Calculated properties

formula  symmetry  case  functional  remark  result
Ba4Nb2O9  P63/m  -  DFT-HSE06  -  magnetization M 0.00 μB/atom
A15 Nb3In(111) surface  -  -  DFT-r2SCAN  -  E_surf 2.00 J/m²
KNdCdTe3 (potassium neodymium cadmium telluride)  Cmcm  -  HSE06+D3  4f levels left out  calculated E_g (direct) 2.08 eV; calculated fundamental gap including spin–orbit effects 1.63 eV
Mg3Ag7In2  I4/mmm  (114) surface  DFT-r2SCAN  -  E_surf 0.92 J/m²
Ga2GeTe(110) surface  I-42d  -  the study of adsorption in HSE06+D4 (starting from r2SCAN+rVV10's structures)  -  energy change on hydrogen adsorption using the HSE06 hybrid functional with Grimme's D4 dispersion 0.13 eV
Zr6CoSb2 (zirconium cobalt antimonide)  P-62m  (10-10) face, NSP calculation  DFT-r2SCAN  -  E_surf 1.58 J/m²
Er4PSe3  Cmmm  -  DFT-r2SCAN  -  mean atomic volume 22.7 Å^3/atom
CaSnGeO5  P-1  -  DFT-HSE06  -  calculated E_g (direct) 4.54 eV
PrZrN2 (praseodymium zirconium nitride)  R-3m  -  DFT-r2SCAN  -  compression modulus 198 GPa
Ag2HgSiO4(010) surface  Fmm2  -  DFT-r2SCAN  -  adsorption energy E_ads of H2O on a surface metal or metalloid cation -1.14 eV; adsorption energy E_ads of NH3 on a surface metal or metalloid cation -1.32 eV; adsorption energy difference (H2O minus NH3) at a metal or metalloid cation site 0.19 eV
MgZnGeS4  I-4  -  DFT-r2SCAN  -  density 3.16 g/cm^3; signed distance to the hull of all other phases (positive above) 60 meV/atom; E_coh 3.57 eV per atom
Ba2RhAg intermetallic  P63/mmc  -  vdW-DF-cx  -  mean atomic volume 36.5 Å^3/atom